First-principles data

## trigonal Ni<sub>9</sub>GaGe<sub>2</sub> (space group P-3m1, trigonal)
LDA results
remark: doubtful: it includes the strain energy of another functional's geometry
energy of mixing from Ni3Ge and Ni3Ga in the Pm-3m structure: -2.218 meV/atom